Computed values

We ran DFT-r2SCAN on W on Ga's site with added H near the interface of amorphous Al2O3 on β-Ga2O3(-201) (7.0 Å into the β-Ga2O3 from interface 1) (remark: one site in one model; shallow levels aren't counted; the passivant doesn't stay bonded at the defect; its depth differs with its charge) and found that its stable charge with the Fermi level at the VBM of β-Ga2O3 is 4 e and its stable charge with the Fermi level at the CBM of β-Ga2O3 is 1 e.

When a V_O–H pair near the amorphous SiO2/β-Ga2O3(-201) heterointerface (1.0 Å into the β-Ga2O3 from interface 1) is calculated with TASK (remark: one site in one model; shallow levels aren't counted; the passivant doesn't stay bonded at the defect; its depth differs with its charge), the stable charge with the Fermi level at the VBM of β-Ga2O3 is 3 e and the stable charge with the Fermi level at the CBM of β-Ga2O3 is 1 e.